DFT results

Formula, Case, Method, Remark, Activation barrier from the adsorbed reactant [eV]
reaction Ru(C2H5)Cp(CO)2* → RuCp(CO)2* + C2H5* on Ru(0001) precovered with 5.0 C2H5 per nm², supercell area of 1.59 nm², rev-vdW-DF2, "this method missed its lab check on clean surfaces' barriers; the layer rearranges into a higher form than its reference, and a lower one may exist; the search may have missed a lower arrangement of the layer", 0.80
CHC(ads) → C2(ads) + H(ads) on the Rh(100) surface, -, RPBE//rev-vdW-DF2, -, 1.55
the reaction CoCl2* → CoCl* + Cl* on Co/Si-terminated CoSi(100) precovered with 6.8 CH3 per nm², 1.17 nm² cell, r2SCAN+rVV10//rev-vdW-DF2, "the same calculation in rev-vdW-DF2 missed its lab check on clean surfaces' barriers; the layer rearranges into a higher form than its reference, and a lower one may exist; the barrier may be too high, as the path starts above the reactants' lowest state; the energy of spin polarization is rev-vdW-DF2's; the slab's lower magnetic state isn't used", 0.91
*SiH3SiH2SiH2 decomposition to *SiH3SiH2 + *SiH2 over the Ni/Si-terminated (010) facet of NiSi (lattice constants b < a < c), -, RPBE//rev-vdW-DF2, "an adsorbate has partly split; the barrier may be far too high, as the path may not begin at the reactant's lowest pose", 0.67
elementary step CH3CHCH2N(CH3)CH3* → CH3CHCHN(CH3)CH3* + H* on the Al/Cu-terminated θ-CuAl2(101) surface, -, rev-vdW-DF2, this method missed its lab check, 1.11
reaction Mo(cyclo[CCHCHCHCH])(Cp)* → Mo(Cp)* + cyclo[CCHCHCHCH]* on Mo/N-terminated β-Mo2N(001), -, RPBE//rev-vdW-DF2, "an adsorbate's ring lies on the surface, and has nearly left its metal; the saddle has no imaginary mode on a rigid slab; the barrier may be too low, as DFT didn't follow the whole path; the barrier may be far too high, as the path may not begin at the reactant's lowest pose", 1.08
Mo(C6H6)(CO)3* → Mo(CO)3* + C6H6* on NH/Mo(110) (NH precoverage = 9.1 nm⁻²), supercell area of 1.75 nm², rev-vdW-DF2, "this method missed its lab check on clean surfaces' barriers; the layer rearranges into a lower form than its reference; counts from the reactant's rearranged layer; the top may be too high, as its layer is in a higher form than the reactant's; only an estimate, as no saddle converged", 2.14
reaction Hf(CH3O)(MeCp)* → Hf(CH3O)* + (MeCp)* on Hf/N-terminated HfN(100), -, rev-vdW-DF2, this method missed its lab check, 2.04